Computed values

We ran MACE-MPA-0 (machine-learned potential) on the (010) GeSiO4 surface (space group P2_12_12) (film thickness 7.0 Å) and found that its γ_surf is 1.3 J m-2.

We ran GGA-PBE on a substitutional Ta impurity at the Nb site in NbSi3C4 (space group P3m1) (site fraction 1/4) and found that its density of states within about 0.4 eV of the Fermi energy is 0.244 states/eV per atom.